Computed values

compound, symmetry, method, result
Co3RuIr4, No. 123, DFT-r2SCAN, total magnetic moment per atom 0.28 μ_B/atom
CoPdRh2O6, No. 65, r²SCAN+U, absorption cross section per unit volume of a small sphere in water from 400 to 700 nm 8.4 μm²/μm³; absorption cross section per unit volume of a small sphere in water from 700 to 1350 nm 9.0 μm²/μm³
hexagonal YFeO3, No. 185, r²SCAN+U, total magnetic moment per atom 0.00 μ_B/atom
W2TeSe3, No. 6, r²SCAN+rVV10, mean atomic volume 22.9 A^3/atom